orthorhombic AlCuRu [No. 63] was studied in PBEsol+SOC, where its DOS within ~0.2 eV of E$_{F}$ equals 0.760 states/eV per atom.
Within optB88-vdW, orthorhombic AgAlCoNi [No. 25] is found to have a DOS within ~0.2 eV of E$_{F}$ of 0.976 states/eV per atom, an average Fermi velocity of 2.316 10⁵ m/s, a spin polarization near the Fermi level of -42.16 % and a max. atomic spin moment m$_{s}$ of 0.864 μ_B.
monoclinic Al$_{3}$As$_{2}$BN$_{2}$ [No. 8] was studied in LDA, where its DOS within ~0.2 eV of E$_{F}$ equals 0.054 states/eV per atom.
Within r2SCAN, delafossite CoO$_{2}$Pd (under uniaxial strain of +1.5% in the [1-100] direction) is found to have a DOS within ~0.2 eV of E$_{F}$ of 0.123 states/eV per atom, an energy relative to the unstrained structure of 1.845 meV per atom and a σ$_{uniaxial}$ (tensile > 0) of 4.003 GPa.
Within r2SCAN, tetragonal Bi$_{4}$CdGe$_{2}$Zn [No. 82] is found to have a DOS within ~0.2 eV of E$_{F}$ of 0.087 states/eV per atom.
Within r2SCAN, Ta2Ru [P4/mmm] is found to have a DOS within ~0.2 eV of E$_{F}$ of 0.773 states/eV per atom, an unscreened plasma energy averaged over polarisation directions of 3.954 eV, an ω$_{p}$ (basal plane) of 4.378 eV, a Drude plasma frequency for light polarized along c of 2.926 eV, a ρ$_{0λ}$ averaged over transport directions of 13.15 10⁻¹⁶ Ω m² and an in-plane ρλ product of 10.61 10⁻¹⁶ Ω m².
Within HSE06, hexagonal Hf$_{5}$Sc [No. 189] is found to have a DOS within ~0.2 eV of E$_{F}$ of 0.470 states/eV per atom.
Within r2SCAN, orthorhombic MoSiW$_{2}$ [No. 40] (at the lattice parameters of V$_{2}$MoSi) is found to have a DOS within ~0.2 eV of E$_{F}$ of 0.375 states/eV per atom.
Within r2SCAN+rVV10, cubic CoInMn$_{2}$ [No. 216] (remark: not the ground state) is found to have a DOS within ~0.2 eV of E$_{F}$ of 0.722 states/eV per atom, an average Fermi velocity of 3.291 10⁵ m/s, a spin polarization near the Fermi level of -44.53 % and a max. atomic spin moment m$_{s}$ of 3.774 μ_B.
Within PBEsol, rhombohedral Al$_{4}$AsInN$_{4}$ [No. 160] (remark: doubtful) is found to have a DOS within ~0.2 eV of E$_{F}$ of 0.141 states/eV per atom.
Within AM05, monoclinic PtTa$_{5}$ [No. 12] (ε$_{biax}$ = +1.5% in the (100) plane, all other strains zero) is found to have a DOS within ~0.2 eV of E$_{F}$ of 0.696 states/eV per atom.
Within PBEsol, Nb3V3AlSn [R3] is found to have a DOS within ~0.2 eV of E$_{F}$ of 1.494 states/eV per atom.
TaIr5 [Cmmm] (-0.75% biaxial strain in the (001) plane) was studied in r2SCAN, where its DOS within ~0.2 eV of E$_{F}$ equals 0.545 states/eV per atom, its energy relative to the unstrained structure equals 3.134 meV per atom and its average in-plane stress (σ$_{xx}$ + σ$_{yy}$)/2 (tensile > 0) equals -4.748 GPa.
tetragonal CoTa$_{3}$ [No. 123] was studied in revTPSS, where its DOS within ~0.2 eV of E$_{F}$ equals 0.906 states/eV per atom and its average Fermi velocity equals 3.854 10⁵ m/s.
Within PBEsol, rhombohedral NPdTi$_{2}$ [No. 166] is found to have a DOS within ~0.2 eV of E$_{F}$ of 0.594 states/eV per atom, an average Fermi velocity of 3.121 10⁵ m/s, a shear modulus (VRH average) of 86.61 GPa, a modulus of elasticity (Hill average) of 227.5 GPa, an elastic stiffness coefficient c$_{11}$ of 359.8 GPa and an elastic stiffness coefficient c$_{12}$ of 121.7 GPa.
rhombohedral AuLa$_{2}$Pt [No. 160] was studied in LDA, where its DOS within ~0.2 eV of E$_{F}$ equals 0.618 states/eV per atom and its average Fermi velocity equals 3.456 10⁵ m/s.
orthorhombic NW [No. 62] was studied in r2SCAN, where its DOS within ~0.2 eV of E$_{F}$ equals 0.376 states/eV per atom and its energy difference ΔE with respect to the Cm phase equals 183.0 meV per atom.
Within MS-PBEl, Ta5W3 [Cmmm] is found to have a DOS within ~0.2 eV of E$_{F}$ of 0.891 states/eV per atom.
rhombohedral Al$_{6}$Ba$_{2}$CuPd [No. 166] was studied in rev-vdW-DF2, where its DOS within ~0.2 eV of E$_{F}$ equals 0.286 states/eV per atom.
tetragonal CuHg$_{5}$ [No. 123] was studied in rVV10, where its DOS within ~0.2 eV of E$_{F}$ equals 0.335 states/eV per atom.
Within r2SCAN-L, hexagonal Sc$_{3}$Zr [No. 187] is found to have a DOS within ~0.2 eV of E$_{F}$ of 1.908 states/eV per atom and an average Fermi velocity of 1.940 10⁵ m/s.
tetragonal AuTa [No. 123] (at the lattice parameters of TaPt) was studied in r2SCAN, where its DOS within ~0.2 eV of E$_{F}$ equals 0.604 states/eV per atom and its average Fermi velocity equals 6.885 10⁵ m/s.
Within rVV10, trigonal Cu$_{2}$Ga$_{2}$S$_{3}$Te [No. 156] is found to have a DOS within ~0.2 eV of E$_{F}$ of 0.349 states/eV per atom.
rhombohedral Ag$_{2}$InZn [No. 160] was studied in LDA, where its DOS within ~0.2 eV of E$_{F}$ equals 0.324 states/eV per atom and its average Fermi velocity equals 11.02 10⁵ m/s.
cubic Ag$_{3}$Pt [No. 221] was studied in rMS-RPBEl (remark: doubtful), where its DOS within ~0.2 eV of E$_{F}$ equals 0.297 states/eV per atom.
trigonal Ga$_{2}$Pd$_{2}$ScY [No. 164] was studied in LDA, where its DOS within ~0.2 eV of E$_{F}$ equals 0.601 states/eV per atom.
Within PBEsol, tetragonal AgPt$_{2}$Zn [No. 123] is found to have a DOS within ~0.2 eV of E$_{F}$ of 0.331 states/eV per atom, a shear modulus (VRH average) of 61.55 GPa, a modulus of elasticity (Hill average) of 167.1 GPa, an elastic stiffness coefficient c$_{11}$ of 308.7 GPa, an elastic stiffness coefficient c$_{12}$ of 116.9 GPa and an elastic stiffness coefficient c$_{13}$ of 172.5 GPa.
Rb2CrCl4 [I4/mmm] was studied in vdW-DF-cx, where its DOS within ~0.2 eV of E$_{F}$ equals 0.131 states/eV per atom, its spin polarization near the Fermi level equals 100 % and its max. atomic spin moment m$_{s}$ equals 3.642 μ_B. When it is measured, the ordered moment is 3.8 μB (K2NiF4 type, for Cr, 4.3 K, neutron scattering).
trigonal AuGa$_{3}$Sc$_{2}$ [No. 156] was studied in r2SCAN+SOC, where its DOS within ~0.2 eV of E$_{F}$ equals 0.224 states/eV per atom.
Within PBEsol, Ti2Nb4C3 [P-3m1] is found to have a DOS within ~0.2 eV of E$_{F}$ of 0.869 states/eV per atom.
D022 Ni$_{3}$V [No. 139] (under uniaxial strain of +1.6% in the [001] direction) was studied in LDA, where its DOS within ~0.2 eV of E$_{F}$ equals 0.665 states/eV per atom, its average Fermi velocity equals 2.795 10⁵ m/s, its energy relative to the unstrained structure equals 2.063 meV per atom and its σ$_{uniaxial}$ (tensile > 0) equals 3.745 GPa.
tetragonal NiTa$_{7}$ [No. 123] (at the lattice parameters of TiTa$_{7}$) was studied in PBEsol, where its DOS within ~0.2 eV of E$_{F}$ equals 0.748 states/eV per atom.